InGa5S6 (P3m1), Al substituting for In, 1 in 4 by rVV10 → calculated widest gap in the density of states around EF 0.882 eV, calculated energy gap between occupied and unoccupied states 0.882 eV
PtTeCl2 (P21/m), Bi substituting for Pt, 1 in 8 by optB86b-vdW (remark: doubtful) → calculated widest gap in the density of states around EF 0.270 eV
MnSeO4 (Pnma) by r²SCANh (remark: not the ground state) → calculated widest gap in the density of states around EF 2.624 eV, calculated energy gap between occupied and unoccupied states 2.624 eV, largest on-site spin moment 4.607 μ_B; vs observed: ordered moment 4.95 μB (β, ZnSO4 type, for Mn, 5 K, neutron diffraction)
Ga4SnSb2Te (I-42m), Al dopant on a Ga site (AlGa), 1 in 16 by r²SCAN0+SOC → calculated widest gap in the density of states around EF 1.312 eV, calculated energy gap between occupied and unoccupied states 1.312 eV
Sc2S2Se (Immm) by B1WC → calculated widest gap in the density of states around EF 2.270 eV, calculated energy gap between occupied and unoccupied states 2.270 eV
petedunnite (CaZnSi2O6) (C2/c) by DFT (PBEsol) → calculated widest gap in the density of states around EF 4.146 eV, calculated energy gap between occupied and unoccupied states 4.146 eV
InAlPSb (Cc), Te substituting for Sb, 1 in 8 by HSE06 hybrid DFT → calculated widest gap in the density of states around EF 1.522 eV, calculated energy gap between occupied and unoccupied states 0.000 eV
SrBe2P2 (I4/mmm), neutral P-on-Be antisite (PBe), 25-atom cell by r²SCAN+rVV10 → calculated widest gap in the density of states around EF 0.348 eV, calculated energy gap between occupied and unoccupied states 0.000 eV